Computed values

Compound & System & Functional & Remark & Result \\
\hline
isolated slab with 8 metal-atom layers built from bulk P42/nmc HfO2 in the (100) orientation & Miller indices referred to a 3.6 × 3.6 × 5.2 Å cell, clean surface & one-shot HSE06 on r²SCAN+rVV10 orbitals and geometries & not checked against measurements; the film left that phase as it relaxed, and what it became depends on the search & surface excess energy per unit area relative to the parent crystal, averaged over both sides 1.176 J m-2; excess energy over the monoclinic bulk crystal (space group P21/c) 492.9 meV per cation \\
a free-standing (001) film of 2 cation layers cut from polar orthorhombic (Pca21) ZrO2 & polar axis c, with 1 × (F⁻ added on the positive face and O replaced by F on the negative face) per 27 Å² cell, faces named by its polarization as cut & one-shot HSE06 on r²SCAN+rVV10 orbitals and geometries & not checked against measurements; the film left that phase as it relaxed, and what it became depends on the search & excess energy normalised to surface area, averaged over both sides, taking the crystal and free HF and H2O at 0 K as zero 0.701 J m-2; E_form referenced to monoclinic P21/c bulk and free molecular HF and H2O at 0 K 646.7 meV per cation \\
freestanding (101)-oriented Hf0.5Zr0.5O2 thin film 8 cation layers thick, cut from the ferroelectric orthorhombic Pca2_1 phase & polar c axis, layer-by-layer Hf/Zr ordering, 5 adsorbed H2O per face per 37 Å² surface unit cell & LDA on r²SCAN+rVV10 geometries & not checked against measurements; includes the effect of the field from its faces' net charge & surface excess energy per unit area relative to the parent crystal and gaseous H2O at 0 K, averaged over both sides -1.319 J m-2; relative energy (references: bulk monoclinic P21/c and free H2O, 0 K) -335.6 meV per cation \\